Task: estimate the HSE06 result for C₃H₁₁N₁₁O₃ in P-1, no. 2.
Answer: calculated smallest direct gap 4.43 eV and calculated band gap in the presence of spin-orbit coupling 4.34 eV

Task: estimate the HSE06 result for BaZnBe₂F₈ in C2/m, no. 12.
Answer: calculated smallest direct gap 8.70 eV and calculated band gap in the presence of spin-orbit coupling 8.50 eV

Q: What does HSE06 give for SrIrF₆ in P-1, no. 2?
A: The calculated smallest direct gap is 2.23 eV.

Q: What does HSE06 give for LiSrTiF₆ in Cc, no. 9?
A: The calculated smallest direct gap is 3.40 eV.